Q: What does ωB97M-V//ωB97X-D3(BJ) give for the gas-phase dissociation Ru(MeCp)H⁻ → Ru(MeCp)⁻ + H (remark: not checked against measurements; a ground state's spin is unsure)?
A: The dissociation energy at 0 K is 3.36 eV.

Task: estimate the r2SCAN on r2SCAN+rVV10 geometries result for a surface O atom (bonded to H and Si, and to Hf of the adsorbate; level with the adsorbate-free surface's top heavy atom) beside intact adsorbed Hf(OEt)4 on α-cristobalite SiO2(101) with 4.9 single silanols per nm² (coverage 0.61 per nm²) (remark: at best metastable, as a reacted form is lower).
Answer: Q_Bader of O (ground state) -1.50 e and final-state Bader charge of O, including the core-hole charge -0.91 e

Q: What does LAK on r2SCAN geometries give for an O atom (bonded to 4 In; 3.30 Å from the defect) at an O vacancy (charge +2; the missing O was bonded to 4 In; nearest metals In at 2.2 Å, In at 2.5 Å, In at 2.6 Å, In at 2.6 Å and In at 3.7 Å) in In-Ga-Zn oxide (amorphous, 10:1:1 metal atomic ratio) (remark: such values missed their lab check; a learned potential made the glass)?
A: The NQCC C_Q for ¹⁷O is -2.81 MHz.

Task: estimate the r2SCAN-D4//ωB97X-D3(BJ) result for dissociative ionization of gas-phase CoFCl2 by electron impact to give CoCl2⁺ + F + 2e⁻ (remark: not checked against measurements).
Answer: minimum energy thermochemically required for the reaction at 0 K 13.44 eV

Q: What does HSE06 + transition-state theory with a kT/h prefactor give for an N dangling bond (backed by three Ga) near the interface of Al2O3 on GaN(0001) (1.1 Å into the GaN from interface 2, the N face, (000-1), of GaN against Al2O3, total charge 0, reaction: N-H → bare N + H on a nearby anion) (remark: one path at one site in one model; not checked against measurements)?
A: The log10(kf/s⁻¹) with zero-point energy correction at 125 °C is -13.2 and the log10(kf/s⁻¹) with zero-point energy correction at 400 °C is -2.3.

Q: What does PBE0-D3(BJ)//ωB97X-D3(BJ) give for the gas-phase dissociative electron attachment e⁻ + Zr(vinyl)(OMe)3 → Zr(OMe)3 + C2H3⁻ (remark: not checked against measurements)?
A: The minimum energy thermochemically required for the reaction at 0 K is 2.80 eV.

Q: What does rev-vdW-DF2 give for the dissociation of adsorbed NH into adsorbed H and N on Ir(211)?
A: The TS N···H distance (bond cleavage) is 1.41 Å, the imaginary frequency of the transition state (magnitude, rigid slab) is 1325 cm⁻¹, the Q_ads^TS (Bader, net) is -0.58 e and the zero-point energy correction to the forward activation energy is -0.18 eV.

Q: What does transition-state theory on r2SCAN+rVV10 (no better than guessing on published processes) give for the initial uptake of trichloro(cyclopentadienyl)hafnium with no inhibitor on amorphous Si3N4 film surface (4.3 NH2/nm² and 4.3 NH/nm²) against amorphous SiO2 film surface (4.1 OH/nm²) (p_precursor = 10 Pa) (remark: this method missed its lab check on sticking probabilities; first steps on ideal surfaces, not a film's selectivity; one patch of a glass that a learned potential made; the slab has a lower form; this approach missed its lab check on selectivity; uptake on SiO2 may be too low)?
A: The decadic logarithm of the uptake rate ratio r(Si3N4)/r(SiO2) at 150 °C is 0.4, the decadic logarithm of the uptake rate ratio r(Si3N4)/r(SiO2) at 250 °C is 0.5 and the decadic logarithm of the uptake rate ratio r(Si3N4)/r(SiO2) at 350 °C is 0.3.

Q: What does HSE06 on r2SCAN geometries give for an O atom (neighbours Ga at 1.80 Å (which has 4 O), Ga at 1.84 Å (3 O), In at 2.21 Å (6 O); 2.9 Å from the defect) at an O vacancy (charge +1; the missing O was bonded to 1 In, 1 Ga and 2 Zn; nearest metals Ga at 1.9 Å, Zn at 2.2 Å, Zn at 2.2 Å, In at 2.9 Å and Ga at 3.2 Å) in In-Ga-Zn oxide (amorphous, 4:2:3 metal atomic ratio) (remark: not checked against measurements; a learned potential made the glass; this form is never the stable one in HSE06)?
A: The A_iso(¹⁷O) is -30.5 MHz, the smallest-magnitude principal value of the ¹⁷O hyperfine tensor is -21.9 MHz, the ¹⁷O hyperfine principal value (intermediate in magnitude) is -22.6 MHz and the largest-magnitude principal value of the ¹⁷O hyperfine tensor is -47.0 MHz.

Q: What does r2SCAN on HSE06 geometries give for the Ga–C complex (Ga_Si–C_i) in diamond cubic silicon (charge 0, spin 1/2, about C2v symmetry, nucleus: Si with 4 Si at 2.33 to 2.36 Å, 3.23 Å from the atom with the most spin, mean of 4 alike)?
A: The Voronoi spin population of the atom is 0.034 electrons.

Q: What does a collision-limit estimate on ωB97M(2)//PBE0-D3(BJ) give for the gas-phase reaction BiH2Br → BiH2 + Br (remark: not checked against measurements)?
A: The maximum possible log10 k∞ at 200 °C, k∞ in s⁻¹ is -11.6, the maximum possible log10 k∞ at 300 °C, k∞ in s⁻¹ is -6.8 and the maximum possible log10 k∞ at 400 °C, k∞ in s⁻¹ is -3.5.

Task: estimate the HSE06 on r2SCAN geometries result for an In atom (bonded to 5 O; to 6 O without the defect; 2.41 Å from the defect) at an O vacancy (charge +2; the missing O was bonded to 2 In and 1 Zn; nearest metals In at 2.2 Å, Zn at 2.4 Å, In at 2.4 Å, In at 3.1 Å and Zn at 3.2 Å) in In-Ga-Zn oxide (amorphous, 2:1:1 metal atomic ratio) (remark: such values missed their lab check, which had only other elements; a learned potential made the glass).
Answer: C_Q(¹¹⁵In) -169 MHz